Calculated properties

crystal, space group, system, functional, remark, result
NiSi2, Fm-3m, +2.4% uniaxial strain along [001], GFN1-xTB (tight binding), -, lowest optical-branch frequency at the BZ center (negative for an imaginary mode) 153.7 1/cm
Co2OS, "P-6m2, #187", 5 GPa, BLYP, without LO-TO splitting, maximum zone-center phonon frequency (no LO-TO splitting) 390 1/cm
lead hafnium titanium oxide (Pb2HfTiO6), "P4/mmm, #123", -, mBJ, doubtful, conduction-band effective mass 1.26 m_e
Lu2Ru2GeSi, Pmn21, -, PBE, -, theoretical electronic band gap 0.00 eV
In2AsP, "P3m1, #156", -1% (0001) biaxial strain, PET-OMat-S (machine-learned potential), -, cell volume per atom 27.6 Å^3/atom
tin silicide (Sn2Si3), "R3m, #160", -, PBEsol, -, cell volume per atom 25.8 Å^3/atom
In4Al2P3Sb3, "Cm, #8", -, r2SCAN, -, cell parameter a 15.85 Å; lattice parameter b 4.280 Å; cell length c 10.34 Å; D_calc 4.785 g/cm^3; ⟨dNN⟩ 2.570 Å; β (conventional cell) 106.0 °
SrLa2P2Cl2, "Cc, #9", -, PET-MAD-S 1.6 (machine-learned potential), -, cell volume per atom 26.8 Å^3/atom
BiSb3Te6, -, two-dimensional (2D) nanosheet, r2SCAN+rVV10, -, conduction band minimum below the vacuum level 4.36 eV
BaTi2SnO6, P4/mmm, -, r2SCAN, doubtful, conduction-band effective mass 0.67 m_e
calcium chromium fluoride (CaCr2F8), "I422, #97", -, PBE+U, -, cell parameter a 5.130 Å; cell length c 10.90 Å
Ge2ZrTiO6, P4mm, -, r2SCAN, -, theoretical Eg^dir 3.165 eV